Computed values

| formula | space group | case | functional | result | expt. |
|---|---|---|---|---|---|
| Ru8In24H | Immm | spin polarisation off | DFT-r2SCAN | density 8.25 g/cm³; cohesive energy 3.55 eV/atom; states at Fermi level 0.257 per eV per atom | - |
| Ir2SnSb2 | P63/mmc | - | DFT-r2SCAN | density 11.80 g/cm³; energy above competing phases 145 meV/atom; cohesive energy 4.71 eV/atom; states at Fermi level 0.38 per eV per atom | - |
| Ag2ZnNiO4 | C2/c | - | DFT-r2SCAN | density 7.21 g/cm³; energy above competing phases -24 meV/atom; cohesive energy 3.78 eV/atom | - |
| reidite (ZrSiO4) | I41/a | - | DFT-r2SCAN | density 5.15 g/cm³; energy above competing phases 69 meV/atom; cohesive energy 6.97 eV/atom | density = 5.16 g/cm³ (reidite, scheelite type) |
| Dy2CuGa2O7 | Pnnm | - | DFT-r2SCAN | density 7.22 g/cm³; energy above competing phases 67 meV/atom | - |
| Na2CaTaAs3 | Pnma | - | DFT-r2SCAN | density 4.42 g/cm³; cohesive energy 3.68 eV/atom | - |
| Si39P2Se40S39 | P1 | - | vdW-DF3-opt2 | density 3.15 g/cm³; energy above competing phases 18 meV/atom | - |
| BaIr2Zn2 | I4/mmm | - | DFT-r2SCAN | density 10.77 g/cm³; energy above competing phases 98 meV/atom; cohesive energy 4.11 eV/atom; states at Fermi level 0.20 per eV per atom | - |
| Cu29Be3Ge4 | C2/m | - | DFT-r2SCAN | density 8.65 g/cm³; energy above competing phases 13 meV/atom; cohesive energy 3.89 eV/atom; states at Fermi level 0.26 per eV per atom | - |
| ordered Hg2TiTe1.5S0.5 | P-3m1 | - | DFT-r2SCAN | density 8.21 g/cm³; energy above competing phases 55 meV/atom; cohesive energy 2.66 eV/atom; states at Fermi level 0.37 per eV per atom | - |
| Cu16Zn8Ge7TeS32 | P-4 | - | DFT-r2SCAN | density 4.42 g/cm³; energy above competing phases 35 meV/atom; cohesive energy 3.62 eV/atom | - |
| AlPH4Cl4 | Pnma | - | r²SCAN+rVV10 | density 1.80 g/cm³; cohesive energy 3.16 eV/atom | - |
| Sc5GeTa18S36 | P312 | - | r²SCAN+rVV10 | density 6.99 g/cm³; energy above competing phases 7 meV/atom; cohesive energy 6.25 eV/atom; states at Fermi level 0.07 per eV per atom | - |
| InBr | Cmcm | - | optB86b-vdW | density 5.10 g/cm³; energy above competing phases -40 meV/atom | density = 4.96 g/cm³ (orthorhombic, 298 K) |
| CaMgBiI | P3m1 | - | r²SCAN+rVV10 | density 4.77 g/cm³; energy above competing phases 84 meV/atom; cohesive energy 3.05 eV/atom | - |
| Cs2ScZr5N8 | P-3m1 | - | r²SCAN+rVV10 | density 6.30 g/cm³; energy above competing phases 9 meV/atom; cohesive energy 6.28 eV/atom; states at Fermi level 0.10 per eV per atom | - |